[PBEsol0+SOC] Ta3NbSn2O12 in P1, no. 1: theoretical band gap E_g = 3.46 eV
[LDA] NiCuAl2 in Fm-3m, (110) surface, 8.2 Å film: theoretical band gap E_g = 0.00 eV
[HSE06+D3(BJ)] Mg2VBr6 in C2/m, sheet, 1 layer: CBM depth below vacuum = 2.26 eV
[PBEsol] Y4CuIn in P21/m, no. 11, Sc substitutional on Y (12-fold site), site fraction 1/16: D(E) averaged from about 0.4 eV below to about 0.4 eV above E_F = 1.044 states/eV per atom